DFT results

HSE12s predicts that ZrWNbC3 (P3m1) has a calculated band gap of 0.00 eV. PBEsol predicts that SrRhO6Br (P312) (remark: doubtful: two programs disagree under PBEsol) has a calculated min. direct gap of 0.564 eV.